With CCSD(T)//ωB97X-D3(BJ), we obtain for dissociative electron ionisation of an isolated InFCl₂ molecule giving neutral InFCl, Cl⁺ and 2 outgoing electrons (remark: not checked against measurements) a thermochemical threshold energy at 0 K of 16.55 eV.
With CCSD(T)//ωB97X-D3(BJ), we obtain for the gas-phase dissociative ionization e⁻ + CClBrI2 → CBrI2⁺ + Cl + 2 e⁻ a thermochemical threshold energy at 0 K of 10.37 eV.
With ωB97M-V//ωB97X-D3(BJ), we obtain for the gas-phase dissociative ionization e⁻ + Mo(PhEt)(CO)3 → Mo(PhEt)(CO)2⁺ + CO + 2 e⁻ (PhEt: ethylbenzene) (remark: not checked against measurements; far from the other functionals) a thermochemical threshold energy at 0 K of 8.56 eV.
Calculations on the gas-phase dissociative ionization e⁻ + Ti(OtBu) → Ti⁺ + OtBu + 2 e⁻ with CCSD(T)//ωB97X-D3(BJ) (remark: not checked against measurements; a ground state's spin is unsure; spin-contaminated) yield a thermochemical threshold energy at 0 K of 11.31 eV.
Calculations on the Zr⁻ + Cl channel of DEA to gaseous ZrCl with r²SCAN-D4//ωB97X-D3(BJ) (remark: not checked against measurements; a ground state's spin is unsure; an atom's spin-orbit lowering may be too small) yield a thermochemical threshold energy at 0 K of 4.42 eV.
Calculations on the YHCl⁺ + Cl + 2e⁻ channel in electron ionization of gaseous YHCl₂ with ωB97M-V//ωB97X-D3(BJ) (remark: not checked against measurements) yield a thermochemical threshold energy at 0 K of 11.76 eV.
Calculations on the Bi(SiH₃)⁺ + SiH₃⁻ channel in the electron-impact ion-pair dissociation of gas-phase Bi(SiH₃)₂ with CCSD(T)//ωB97X-D3(BJ) (remark: not checked against measurements) yield a thermochemical threshold energy at 0 K of 8.06 eV.
Calculations on the gas-phase dissociative ionization e⁻ + La(tBu)Cl2 → LaCl2⁺ + tBu + 2 e⁻ with B2GP-PLYP-D3(BJ)//ωB97X-D3(BJ) (remark: not checked against measurements) yield a thermochemical threshold energy at 0 K of 8.48 eV.
With r²SCAN-D4//ωB97X-D3(BJ), we obtain for gas-phase dissociative attachment (e + BCl(PH₃) → PH₃ + BCl⁻) (remark: not checked against measurements; a ground state's spin is unsure; the neutral has a lower form) a thermochemical threshold energy at 0 K of -0.10 eV.
With r²SCAN-D4//ωB97X-D3(BJ), we obtain for dissociative electron ionisation of an isolated Ti(GeH₃)Cl₃ molecule giving neutral Ti(GeH₃)Cl₂, Cl⁺ and 2 outgoing electrons (remark: not checked against measurements) a thermochemical threshold energy at 0 K of 17.52 eV.
Calculations on the gas-phase dissociative electron attachment e⁻ + TiCpCl → TiCp + Cl⁻ with PBE0-D3(BJ)//ωB97X-D3(BJ) (remark: not checked against measurements; a ground state's spin is unsure) yield a thermochemical threshold energy at 0 K of 1.92 eV.
Calculations on the gas-phase dissociative electron attachment e⁻ + TiCl(OMe)2 → Ti(OMe)2⁻ + Cl with r²SCAN-D4//ωB97X-D3(BJ) (remark: not checked against measurements) yield a thermochemical threshold energy at 0 K of 4.68 eV.
Calculations on the formation of the S(OH)⁺/O⁻ ion pair in electron collisions with free SO(OH) molecules with CCSD(T)//ωB97X-D3(BJ) (remark: not checked against measurements) yield a thermochemical threshold energy at 0 K of 12.93 eV.
With r²SCAN-D4//ωB97X-D3(BJ), we obtain for the gas-phase dissociative ionization e⁻ + TaF4(NHtBu) → TaF3(NHtBu)⁺ + F + 2 e⁻ (remark: not checked against measurements) a thermochemical threshold energy at 0 K of 12.37 eV.
Calculations on the gas-phase dissociative ionization e⁻ + Co(O)H → CoO + H⁺ + 2 e⁻ with CCSD(T)//ωB97X-D3(BJ) (remark: not checked against measurements; some of this molecule's thresholds have a large triples correction) yield a thermochemical threshold energy at 0 K of 16.09 eV.
With ωB97M-V//ωB97X-D3(BJ), we obtain for the gas-phase dissociative electron attachment e⁻ + In(CH2SiMe3)Cl2 → InCl2⁻ + CH2SiMe3 (remark: not checked against measurements) a thermochemical threshold energy at 0 K of -0.51 eV.
With B2GP-PLYP-D3(BJ)//ωB97X-D3(BJ), we obtain for the loss of F⁻ from CH₂FCN on gas-phase electron attachment to leave neutral CH₂CN (parent molecule: fluoroacetonitrile) (remark: not checked against measurements) a thermochemical threshold energy at 0 K of 0.80 eV.
Calculations on the gas-phase dissociative ionization e⁻ + SiHBr2I → SiHBrI⁺ + Br + 2 e⁻ with CCSD(T)//ωB97X-D3(BJ) (remark: not checked against measurements) yield a thermochemical threshold energy at 0 K of 11.25 eV.
Calculations on the gas-phase dissociative ionization e⁻ + BBr2I → BBrI + Br⁺ + 2 e⁻ with B2GP-PLYP-D3(BJ)//ωB97X-D3(BJ) (remark: not checked against measurements) yield a thermochemical threshold energy at 0 K of 15.83 eV.
Calculations on electron-attachment-induced dissociation of gaseous PI into I⁻ and a neutral phosphorus atom with PBE0-D3(BJ)//ωB97X-D3(BJ) (remark: not checked against measurements) yield a thermochemical threshold energy at 0 K of -0.63 eV.
Calculations on the gas-phase dissociative ionization e⁻ + SnMe2(NH2)2 → SnMe(NH2)2 + CH3⁺ + 2 e⁻ with PBE0-D3(BJ)//ωB97X-D3(BJ) (remark: not checked against measurements) yield a thermochemical threshold energy at 0 K of 12.71 eV.
With PBE0-D3(BJ)//ωB97X-D3(BJ), we obtain for the gas-phase electron-impact dissociative ionization Cr(OH) + e⁻ → Cr⁺ + OH + 2e⁻ (remark: not checked against measurements) a thermochemical threshold energy at 0 K of 10.53 eV.
With r²SCAN-D4//ωB97X-D3(BJ), we obtain for the gas-phase ion-pair formation e⁻ + TiMeF2 → TiF2⁺ + CH3⁻ + e⁻ (remark: not checked against measurements) a thermochemical threshold energy at 0 K of 10.69 eV.
Calculations on dissociative electron ionisation of an isolated POBr₃ molecule giving neutral PBr₃, O⁺ and 2 outgoing electrons with ωB97M-V//ωB97X-D3(BJ) (remark: not checked against measurements) yield a thermochemical threshold energy at 0 K of 18.82 eV.
With B2GP-PLYP-D3(BJ)//ωB97X-D3(BJ), we obtain for the gas-phase dissociative ionization e⁻ + BMe(NH2)2 → BMe(NH2)⁺ + NH2 + 2 e⁻ (remark: not checked against measurements) a thermochemical threshold energy at 0 K of 11.44 eV.
With PBE0-D3(BJ)//ωB97X-D3(BJ), we obtain for the gas-phase dissociative electron attachment e⁻ + GaCl2(OSiH3) → GaCl(OSiH3) + Cl⁻ (remark: not checked against measurements) a thermochemical threshold energy at 0 K of 0.59 eV.
Calculations on gas-phase dissociative attachment (e + Ca(O₂CH)₂ → O₂CH + Ca(O₂CH)⁻) with B2GP-PLYP-D3(BJ)//ωB97X-D3(BJ) (remark: not checked against measurements) yield a thermochemical threshold energy at 0 K of 5.13 eV.
With B2GP-PLYP-D3(BJ)//ωB97X-D3(BJ), we obtain for gas-phase dissociative attachment (e + Ta(GeH₃)Cl₄ → GeH₃ + TaCl₄⁻) (remark: not checked against measurements; a ground state's spin is unsure) a thermochemical threshold energy at 0 K of 0.29 eV.
Calculations on the loss of Cl⁻ from CHFClI on gas-phase electron attachment to leave neutral CHFI with CCSD(T)//ωB97X-D3(BJ) (remark: not checked against measurements) yield a thermochemical threshold energy at 0 K of -0.14 eV.
With r²SCAN-D4//ωB97X-D3(BJ), we obtain for the gas-phase dissociative electron attachment e⁻ + Zr(NMe2)(OH)3 → Zr(NMe2)(OH)2⁻ + OH (remark: not checked against measurements) a thermochemical threshold energy at 0 K of 5.05 eV.
Calculations on the gas-phase dissociative ionization e⁻ + W(tBu)Cl5 → W(tBu)Cl4 + Cl⁺ + 2 e⁻ with ωB97M-V//ωB97X-D3(BJ) (remark: not checked against measurements) yield a thermochemical threshold energy at 0 K of 14.69 eV.
Calculations on the gas-phase dissociative ionization e⁻ + Si(OtBu)2 → Si(OtBu) + OtBu⁺ (rearranged) + 2 e⁻ with PBE0-D3(BJ)//ωB97X-D3(BJ) (remark: not checked against measurements) yield a thermochemical threshold energy at 0 K of 10.48 eV.